C_Si–H complex near the interface between SiO2 and the polar faces of 4H-SiC, 5.8 Å from the SiO2/4H-SiC(0001) Si-face interface (interface 1), on the 4H-SiC side / TASK (remark: one site in one model; the passivant doesn't stay bonded at the defect; the same calculation in HSE06 missed its lab check) / transition level above valence band of 4H-SiC (+1/0) 1.28 eV / transition level above valence band of 4H-SiC (0/-1) 2.53 eV